DFT results

Within PBEsol, NiMn [P2/m] (remark: doubtful) is found to have a lattice parameter along the a axis of 4.300 angstrom, a lattice parameter b of 2.492 angstrom, a lattice parameter c of 6.068 angstrom, a mass density of 8.706 g/cc, an average nearest-neighbor distance of 2.463 angstrom and an average nearest-neighbor distance around Mn (CN = 12) of 2.484 angstrom.
Within r2SCAN, In on the Sn site (InSn) in YNiSn [P31m] (1 out of 9) is found to have a lattice parameter along the a axis of 7.256 angstrom, a lattice parameter c of 3.917 angstrom, an average bond length at the dopant site (4 nearest neighbors) of 2.759 angstrom and a volumetric strain based on volume per atom of 0.047 %.
Within r²SCAN+D3(BJ), I on the S site (IS) (site 1 of 7) in Hf₃ZrS₇Se [P3m1] (1 out of 28) is found to have a lattice parameter along the a axis of 3.656 angstrom, a lattice parameter c of 24.02 angstrom, an average bond length at the dopant site (3 nearest neighbors) of 2.960 angstrom and a volumetric strain based on volume per atom of 1.653 %.
Within r2SCAN, Y on the Hf site (YHf) in Hf₄CuSi [P4/mcc] (1 out of 16) is found to have a lattice parameter along the a axis of 6.595 angstrom, a lattice parameter c of 5.205 angstrom, an average bond length at the dopant site (15 nearest neighbors) of 3.230 angstrom and a volumetric strain based on volume per atom of 1.819 %.
Within r2SCAN, Ta on the Ti site (TaTi) (next to 8 Ir and 4 Ti) in Ti₅MnIr₆ [P2/m] (1 out of 10) (remark: not the ground state) is found to have a lattice parameter along the a axis of 4.529 angstrom, a lattice parameter b of 5.874 angstrom, a lattice parameter c of 6.797 angstrom, an average bond length at the dopant site (12 nearest neighbors) of 2.799 angstrom and a volumetric strain based on volume per atom of 0.701 %.
Te on the Ni site (TeNi) in nickel(II) oxide [R3̄m] (1 out of 14) was studied in PBEsol, where its lattice parameter along the a axis equals 3.003 angstrom, its lattice parameter c equals 7.043 angstrom, its average bond length at the dopant site (6 nearest neighbors) equals 2.404 angstrom and its volumetric strain based on volume per atom equals 4.872 %.
Within r2SCAN, Ca₃Cu₇Zn₂ [C2/m] is found to have a lattice parameter along the a axis of 8.998 angstrom, a lattice parameter b of 5.195 angstrom and a lattice parameter c of 8.871 angstrom.
Within r2SCAN, SC16 gallium(III) arsenide is found to have a lattice parameter along the a axis of 6.963 angstrom.